DFT results

Task: estimate the DFT-PBEsol result for randomly distributed substitutional Zr on Ti sites in TiSi2 (titanium disilicide) (Fddd) (36% of Ti sites, equivalent to 11.9 per 100 total lattice sites).
Answer: shortest Zr–Zr distance 3.19 angstrom, shortest Zr–Ti distance 3.18 angstrom, shortest Zr–Si distance 2.59 angstrom, shortest Ti–Ti distance 3.17 angstrom, shortest Ti–Si distance 2.51 angstrom and shortest Si–Si distance 2.48 angstrom